DFT results

At the HSE06@PBE level, the (110) surface of zinc-blende GaSb (F-43m) (17.3 Å film) shows an ionization energy of 4.71 eV. In the lab, it shows an ionisation energy of 4.76 eV (single crystal, (110) face, photoelectric threshold).

According to DFT (PBE), YLuO3 (11-20) (No. 164) (7.2 Å thick film) has an ionization energy of 4.43 eV.

According to DFT-LDA, a 2D form of CdI2-type GeI2 (4 layers thick) has an ionization energy of 5.75 eV.

At the hybrid DFT (HSE06) level, CdHgSTe (11-20) (No. 160) (4.4 Å thick film) shows an ionization energy of 5.93 eV.